Calculated properties

| Crystal | Symmetry | Case | Method | Result |
|---|---|---|---|---|
| trigonal In<sub>3</sub>GaP<sub>2</sub>As<sub>2</sub> | P3m1 | - | PBEsol | lattice constant a 4.147 Å; lattice constant c 13.66 Å |
| chalcopyrite MgSiN2 | I-42d | (110) surface, 8.2 Å film | PBE | E<sub>surf</sub> 2.02 J/m² |